| formula | symmetry | case | functional | remark | result |
|---|---|---|---|---|---|
| B in bcc W at the Σ = 3 symmetric tilt boundary, GB plane (112), rotation axis [1-10] | - | 0.74 nm² per solute atom | r²SCAN | only its sign was checked against measurements | change in ideal work of separation per segregant atom, Rice-Wang thermodynamic model, segregant remaining at its as-fractured site (negative if embrittling) -0.73 eV; change in work of separation per unit area (solute left in its as-cleaved position) -0.16 J m⁻² |
| amorphous SiO2 surface model (OH coverage = 4.1 nm⁻²) | - | loss peak (mostly the O-H stretch of OH bonded to Si) in the infrared difference spectrum (after less before, reacting groups only, field normal to the surface, 20 cm-1 line width) of the step O-H* + SiMe3(NMe2) → O-SiMe2(NMe2)* + CH4, 1.5 nm² surface cell | r²SCAN+rVV10 | such values missed their lab check in r2SCAN+rVV10; one small patch, and a learned potential made the glass; noisy force constants; the product may have lower forms | band position (harmonic approximation) 3861 1/cm |
| zinc-blende AlP | - | nitrogen substituting for phosphorus, neutral charge state | r²SCAN | - | isotropic on-site force constant of N 12.4 eV/Å² |
| WSi2 | I4/mmm | B trapped at a vacancy of W, B next to 4 Si and 3 W | r²SCAN | not checked against measurements | E_b of interstitial B to the vacancy (no ZPE, E_b > 0 for attraction) 0.82 eV; E_bind(B_i–vacancy) incl. ZPE (attraction positive) 0.81 eV |
| a Si dangling bond (backed by three C) near the interface of nitrided SiO2 on the polar faces of 4H-SiC | - | 0.7 Å into the 4H-SiC from interface 1, the Si face, (0001), of 4H-SiC against nitrided SiO2, total charge 0, reaction: Si• + H2 → Si-H + H | r²SCAN+rVV10 | one path at one site in one model; a doubtful saddle; no saddle lies above both ends; the same calculation in HSE06 missed its lab check | energy at the top of the minimum-energy path relative to the unreacted neutral dangling bond and isolated H2 0.64 eV |
| gaseous InFCl2 | - | name: dichlorofluoroindium | binary-encounter-Bethe (BEB) theory on Hartree-Fock orbitals with an ωB97M-V threshold | not checked against measurements | total electron ionization cross section at 200 eV 8.29 Å²; total electron ionization cross section at 500 eV 5.15 Å²; total electron ionization cross section at 1000 eV 3.20 Å² |
| *Si2H6 + *Cl → *SiH3SiH2 + *HCl on MoSi2(10-11) (hexagonal, Si-terminated) | - | - | rev-vdW-DF2 | not checked against measurements; a bond is so stretched that an adsorbate may be little more than its pieces | reaction energy E_rxn, non-interacting separate adsorbates 0.36 eV |
| MoP | P-6m2, No. 187 | Al impurity, chemical potentials bounded by the elemental phases or spontaneous vacancy formation, competing compounds not considered | optB86b-vdW on r²SCAN geometries | not checked against measurements | Q_int (equilibrium, Mo-rich, from the most stable site) 5.54 eV; Q_int (equilibrium, P-rich, from the most stable site) 4.95 eV |
| gaseous Ge(OH)(acac) | - | name: (acetylacetonato)(hydroxo)germanium | ωB97M-V//ωB97X-D3(BJ) | - | O(2p) character of the hole left by vertical ionisation 38 %; Ge(4s) character of the hole left by vertical ionisation 26 %; Ge(4p) character of the hole left by vertical ionisation 19 %; C(2p) character of the hole left by vertical ionisation 12 %; root-mean-square orbital radius r_rms of the electron removed by vertical ionization 2.0 Å |
| fivefold site of ScF3(100) | - | reaction Sc* + 3 F* + CH4(g) → Sc vacancy + ScF2(CH3)(g) + HF(g) at a top Sc atom (originally bonded to 5 F), 1.62 nm² supercell | rev-vdW-DF2//r²SCAN+rVV10 | r2SCAN+rVV10 missed its lab check on which materials etch; the vacancy's form may be peculiar to r2SCAN+rVV10 | ΔE_rxn per atom removed (overall reaction) 7.66 eV |
| a-GaZnO (Ga:Zn = 1:2) | - | O atom (bonded to 2 Ga and 2 Zn; 3.21 Å from the defect) at an O vacancy (charge +2; the missing O was bonded to 2 Ga and 2 Zn; nearest metals Ga at 2.1 Å, Zn at 2.4 Å, Zn at 2.8 Å, Ga at 3.0 Å and Zn at 3.4 Å) | LAK on r²SCAN geometries | such values missed their lab check; a learned potential made the glass; includes a lasting rearrangement of the glass | ¹⁷O quadrupolar coupling constant C_Q -4.13 MHz |
| clean amorphous InGaZnO4 | - | Si atom (in Cl5Si2; bonded to 3 Cl and Si) of reacted Si2Cl6 (split into Cl5Si2 (on O and Zn) and Cl (on Ga)), surface coverage 0.86 nm⁻² | r²SCAN ΔSCF on r²SCAN+rVV10 geometries | its lab check passed, but had no case like this; one small patch, and a learned potential made the glass; other products may be lower | E_B(Si 2p3/2) (adsorbate-free surface E_vac = 0, calibrated to one experimental line) 108.89 eV |
| Hdmpd adsorbed on Ru(0001) | - | Hdmpd: 2,4-dimethyl-1,3-pentadiene | rev-vdW-DF2 | this method missed its lab check on binding energies | harmonic Gibbs free energy of adsorption at 10 Pa and 200 °C -1.12 eV; harmonic Gibbs free energy of adsorption at 10 Pa and 300 °C -0.80 eV; harmonic Gibbs free energy of adsorption at 10 Pa and 400 °C -0.50 eV |
| Cl substituting for Al at the Σ3 (111)[1-10] symmetric tilt grain boundary in NiAl with the CsCl structure | - | on an Al site at a distance of 1.8 Å from the grain boundary plane, 1 solute atom per 0.57 nm² of boundary | r²SCAN | not checked against measurements | energy of the segregated solute minus that of the solute on a substitutional site in bulk NiAl -1.01 eV |
| polar orthorhombic ZrO2 | - | nitrogen substituting for oxygen, occupying 4a, 3 Zr + 1 O coordination at an average 2.23 Å, most favourable growth limit (N at -1.03 eV, O at -4.11 eV relative to the elements) | r²SCAN with HSE06 band edges | an unsure finite-size correction; not checked against measurements | ΔE_f(q = +5) with the Fermi energy at the VBM -4.05 eV |
| gaseous tris(dimethylamino)silane (SiH(NMe2)3) | - | N atom (bonded to 2 C and Si; one of 3 alike), free molecule | PBEsol ΔSCF on r²SCAN+rVV10 geometries | - | N 1s photoelectron peak position on a vacuum-referenced binding-energy scale calibrated with one experimental line 403.91 eV; ΔBE(N 1s) vs. gas-phase NH3 (reference N bonded to 3 H) -1.61 eV |